DFT results

optB88-vdW//rev-vdW-DF2 predicts that PF<sub>3</sub> adsorbed on the Al/Ir termination of IrAl(110) (remark: the same calculation in rev-vdW-DF2 missed its lab check on binding energies) has a harmonic free energy of adsorption at 10 Pa and 200 °C of -0.63 eV, a harmonic free energy of adsorption at 10 Pa and 300 °C of -0.38 eV and a harmonic free energy of adsorption at 10 Pa and 400 °C of -0.13 eV.
DLPNO-CCSD(T)/CBS//B3LYP-D4 plus ωB97M-V/SMD solvation predicts that hydrolytic Si–N scission by the acid H<sub>3</sub>O⁺(aq) in a Si(NHSiH<sub>3</sub>)<sub>2</sub>F-NHSiH<sub>3</sub> cluster representing silicon nitride (extra explicit waters: 3, etchant: 1 M, mechanism: associative) (remark: this method missed its lab check; ωB97M-V's Si-N barriers are far below those from measured etch rates) has a maximum Gibbs energy rise from the reactants or any minimum to a later transition state at 25 °C of 47.8 kJ/mol and a log₁₀(k<sub>TST</sub>/s⁻¹) per bond (25 °C, [etchant] = 1 M) of 4.4.
r²SCAN+rVV10 predicts that an isolated Ru adatom on Ru(0001) with 0.25 ML O (remark: this method missed its lab check on metal adatoms; the slab's magnetism may be an artefact; the added element's arrangement is assumed; one such structure, met by chance) has an adsorption energy from the free atom, once it has entered or rearranged the surface of -4.480 eV.
r²SCAN+rVV10 predicts that the reaction Si2H6(g) → Si2H5* + H* (dissociative adsorption) at the two atoms of one dimer (bare Ge and bare Ge) on Ge(001)-(2×1) with all other surface sites capped by H (slab model with a 2.56 nm² lateral cell) (remark: not checked against measurements) has an adsorption energy before reaction (negative if bound) of -0.48 eV and an energy change on going from the separated reactants to the product of -1.80 eV.
ωB97M-V//ωB97X-D3(BJ) gives the gas-phase dissociation SnMe3(OMe)⁻ → SnMe3 + OCH3⁻ (remark: not checked against measurements; the ion is at best metastable) a dissociation energy D_0 of 1.66 eV.
scalar-relativistic Hartree-Fock predicts that a two-atom system of uncharged Sb and W in free space (most stable electronic state found, E = 0 for the dissociated atoms) (remark: not checked against measurements) has an E<sub>int</sub> at R = 0.4 Å of 8270.5 eV, an E<sub>int</sub> at R = 0.45 Å of 5711.6 eV, an E<sub>int</sub> at R = 0.5 Å of 4072.5 eV, an E<sub>int</sub> at R = 0.6 Å of 2226.2 eV, an E<sub>int</sub> at R = 0.7 Å of 1278.2 eV and an E<sub>int</sub> at R = 0.8 Å of 755.5 eV.
transition-state theory on rev-vdW-DF2//r²SCAN+rVV10 predicts that the reaction [C4H10N]H* + HfCp(NMe2)3 → [C4H10N]Hf(C5H5)(NMe2)2* + HNMe2 (HfCp(NMe2)3 = (cyclopentadienyl)tris(dimethylamido)hafnium) at a full inhibitor layer of butylamine (bound by BuNH2 → C4H11N*; 1.7 per nm²) on amorphous Si<sub>3</sub>N<sub>4</sub> with surface densities of 4.3 NH<sub>2</sub> and 4.3 NH per nm² (surface cell area 1.16 nm², p = 10 Pa) (remark: not checked against measurements; an unconfirmed saddle; its edge-sharing tetrahedra may be unusually reactive; one patch of a glass that a learned potential made; other bonds change too; the slab has a lower form; with estimated vibrations) has an Arrhenius E<sub>a</sub> of the reaction from the adsorbed state at 250 °C of 0.93 eV, a log10 k<sub>fwd</sub> (k<sub>fwd</sub> in s⁻¹, adsorbed reactant) at 250 °C of 3.0 and a log10 γ (γ = reaction probability per collision) at 250 °C of -8.2.
CCSD(T)//ωB97X-D3(BJ) gives gaseous BH2(CF3) (name: (trifluoromethyl)borane) an ionisation energy (vertical) of 13.17 eV and an adiabatic ionization potential of 11.69 eV.
DLPNO-CCSD(T)/CBS//B3LYP-D4 plus ωB97M-V/SMD solvation with no outer waters and a literature proton hydration energy gives the reaction [Sb(H<sub>3</sub>SiO<sub>4</sub>)(OH)<sub>2</sub>(H<sub>2</sub>O)](aq) ⇌ [Sb(H<sub>2</sub>SiO<sub>4</sub>)(OH)<sub>2</sub>(H<sub>2</sub>O)]⁻(aq) + H⁺(aq) (ligand, in any protonation state: silicate) (remark: the same calculation in ωB97M-V/SMD missed its lab check; the method's mean absolute error on like measurements is 4.4 log units) an acidity constant pK_a at 25 °C of 13.3.
r²SCAN on rescaled PBEsol geometries gives a free-standing wire, 1.48 nm across and running along [100], of Pt (platinum) (Fm-3m, cubic) (45 atoms per unit cell) (remark: this method missed its lab check on elements' work functions) a work function Φ of 5.27 eV.
HSE06 hybrid DFT predicts that Fe<sub>Hf</sub> in monoclinic hafnium oxide (P2<sub>1</sub>/c, monoclinic) (q = -2, S = 2, approximate C1 symmetry) has a total spin-up minus spin-down population of the Fe atoms of 3.74 electrons, a total spin-up minus spin-down population of the Hf atoms of 0.02 electrons and a total spin-up minus spin-down population of the O atoms of 0.24 electrons.
B2GP-PLYP-D3(BJ)//ωB97X-D3(BJ) gives the gas-phase dissociative electron attachment e⁻ + GaPhCl2 → GaPhCl⁻ + Cl (remark: not checked against measurements) a thermodynamic energy threshold E<sub>thr</sub> at 0 K of 2.26 eV.
PBE0-D3(BJ)//ωB97X-D3(BJ) gives gaseous SeOBr (name: bromooxoselenium) (remark: not checked against measurements; a ground state's spin is unsure) an adiabatic electron affinity of 2.16 eV and an anion VDE of 3.88 eV.
r²SCAN+rVV10 predicts that bis(ethylcyclopentadienyl)ruthenium adsorbed on a full inhibitor layer of butylphosphonic acid (bound by BuPO3H2 → PC4H10O3* + ½ H2; 5.4 per nm²), less one molecule per cell, on clean Cu(111) surface (1.48 nm² of surface per supercell) (remark: the reference layer relaxed to a lower form) has a nearest molecule-to-inhibitor H-H distance of 2.16 Å, a height of the precursor Ru atom above the topmost heavy atom of the undisturbed layer of 2.7 Å and a net charge of the adsorbed molecule by Bader charge analysis of 0.01 e.
r²SCAN+rVV10//rev-vdW-DF2 gives the surface reaction MoO(NH<sub>2</sub>)Cl<sub>3</sub>(ads) → MoO(NH<sub>2</sub>)Cl<sub>2</sub>(ads) + Cl(ads) on the Mo/N-terminated (001) plane of β-Mo<sub>2</sub>N (remark: this method puts whole depositions too far uphill) a ΔE<sub>r</sub> (each adsorbed species calculated separately) of -0.85 eV.
ωB97X-D3(BJ) predicts that the gas-phase reaction Ru(dmpd)2 + Si(NH2)4 → Ru(NHSi(NH2)3)(dmpd) + Hdmpd (second reactant: a molecular model of an amino group; surface modeled: silicon nitride; Hdmpd: 2,4-dimethyl-1,3-pentadiene, dmpd: 2,4-dimethylpentadienyl) (remark: the new group bends back onto the metal, which a surface may not allow) has a reaction entropy change ΔS at 298 K and a pressure of 1 bar of 66.5 J/(mol K) and a ZPE contribution to the enthalpy of reaction of -4.5 kJ/mol.